Computed values

With r2SCAN, we obtain for the magnesium zirconium carbide MgZr₃C in Cmcm, #63 a 4d-projected local density of states at the Fermi level per eV per zirconium atom of 1.05 and a 2p-projected local density of states at the Fermi level per eV per carbon atom of 0.079.
With r2SCAN+rVV10, we obtain for the barium palladium bismuth arsenide Ba₂Pd₄Bi₃As in P-4m2, #115 a 5d-projected local density of states at the Fermi level per eV per barium atom of 0.49, a 4d-projected local density of states at the Fermi level per eV per palladium atom of 0.36, a 6s-projected local density of states at the Fermi level per eV per bismuth atom of 0.029, a 6p-projected local density of states at the Fermi level per eV per bismuth atom of 0.68, a 4s-projected local density of states at the Fermi level per eV per arsenic atom of 0.10 and a 4p-projected local density of states at the Fermi level per eV per arsenic atom of 0.45.
With r2SCAN, we obtain for Mg2Pd5Pt4 in P-1 a 4d-projected local density of states at the Fermi level per eV per palladium atom of 1.00 and a 5d-projected local density of states at the Fermi level per eV per platinum atom of 1.20.
With r2SCAN, we obtain for the yttrium silver sulfide Y₅AgS₄ in C2/m, #12 a 4d-projected local density of states at the Fermi level per eV per silver atom of 0.057, a 4d-projected local density of states at the Fermi level per eV per yttrium atom of 0.74 and a 3p-projected local density of states at the Fermi level per eV per sulfur atom of 0.085.
Calculations on the calcium plutonium tantalum nitride Ca₃Pu₂TaN₆ in C2/m, #12 with r2SCAN yield a 3d-projected local density of states at the Fermi level per eV per calcium atom of 0.098, a 6d-projected local density of states at the Fermi level per eV per plutonium atom of 0.093, a 5f-projected local density of states at the Fermi level per eV per plutonium atom of 1.55, a 5d-projected local density of states at the Fermi level per eV per tantalum atom of 0.15 and a 2p-projected local density of states at the Fermi level per eV per nitrogen atom of 0.040.
With r2SCAN, we obtain for Hf₃Rh₄Ge₂Si₂ in Immm, #71 a 5d-projected local density of states at the Fermi level per eV per hafnium atom of 0.54, a 4d-projected local density of states at the Fermi level per eV per rhodium atom of 0.46, a 4s-projected local density of states at the Fermi level per eV per germanium atom of 0.012, a 4p-projected local density of states at the Fermi level per eV per germanium atom of 0.24 and a 3p-projected local density of states at the Fermi level per eV per silicon atom of 0.23.
Calculations on the scandium molybdenum gallium carbide Sc₂Mo₄Ga₃C₃ in C2/c, #15 with r2SCAN yield a 3d-projected local density of states at the Fermi level per eV per scandium atom of 0.43, a 4d-projected local density of states at the Fermi level per eV per molybdenum atom of 0.88, a 4s-projected local density of states at the Fermi level per eV per gallium atom of 0.026, a 4p-projected local density of states at the Fermi level per eV per gallium atom of 0.19 and a 2p-projected local density of states at the Fermi level per eV per carbon atom of 0.089.
Calculations on L12 TaIr3 in Pm-3m with r2SCAN yield a 5d-projected local density of states at the Fermi level per eV per tantalum atom of 0.11 and a 5d-projected local density of states at the Fermi level per eV per iridium atom of 0.30.